When In<sub>5</sub>B<sub>2</sub>P<sub>5</sub>As<sub>2</sub> [Imm2] is calculated with HSE06 hybrid DFT, the calculated smallest direct gap is 0.533 eV.
When tin platinum oxide (SnPtO<sub>4</sub>) [P2/m] is calculated with MS-B86bl, the calculated smallest direct gap is 0.578 eV.
When MgZrO3 [R-3] is calculated with HSE12s, the calculated smallest direct gap is 6.642 eV.
We ran HSEsol on GePBr [P6<sub>3</sub>mc] (at 2 GPa) and found that its calculated smallest direct gap is 1.455 eV.
We ran evGW0@r²SCAN on Ga<sub>2</sub>TeS [R3m] ([1-100] axis strained by -3%, remaining dimensions unchanged) and found that its calculated smallest direct gap is 1.655 eV.
When Ba3Mg2Cu2Bi4 [P-3m1] (-1% biaxial strain in the (0001) plane) is calculated with B1WC, the calculated smallest direct gap is 0.654 eV.
When C<sub>11</sub>H<sub>7</sub>N [P2<sub>1</sub>] (at 1.5 GPa) is calculated with N12-SX, the calculated smallest direct gap is 3.442 eV.
When Sn<sub>4</sub>Si<sub>3</sub>Ge [P3m1] is calculated with AM05 (remark: doubtful: the gap is so narrow that the bands may be crossed or inverted), the calculated smallest direct gap is 0.089 eV.
We ran HSE06 hybrid DFT on Ca4MgTe5 [R-3m] (at 3 GPa) and found that its calculated smallest direct gap is 3.108 eV.
We ran BLYP on titanium platinum nickel silicide (Ti<sub>2</sub>PtNiSi<sub>2</sub>) [R3m] (+2.4% strain applied along the [11-20] axis) and found that its calculated smallest direct gap is 1.172 eV.
When sodium bismuth tungsten sulfide (NaBiW<sub>2</sub>S<sub>8</sub>) [C2/m] is calculated with DFT (PBEsol), the calculated smallest direct gap is 0.393 eV.
When In3GaSe3S [Cm] (+1% biaxial strain in the (100) plane) is calculated with HSE06+D3, the calculated smallest direct gap is 1.254 eV, the energy relative to the unstrained cell is 1.541 meV/atom and the mean in-plane stress, positive in tension is 0.926 GPa.